α-cristobalite SiO2(101) with 4.9 single silanols per nm², band of the bend of OH bonded to Si (mixed with the Si-O stretch of OH bonded to Si; motion of the slab's own bonds; the higher in wavenumber of 2 such; one mode per cell) at the reacting site after the step Mg-O-H* + HfCl4 → Mg-O-HfCl3* + HCl (earlier: MgCp2 binds at O-H and loses Cp as CpH, then H2O replaces the grafted group's Cp with OH, releasing CpH), 1.6 nm² cell
functional: r2SCAN+rVV10
remark: not checked against measurements; the product may have lower forms
infrared band strength per cell for out-of-plane polarisation: 37 km/mol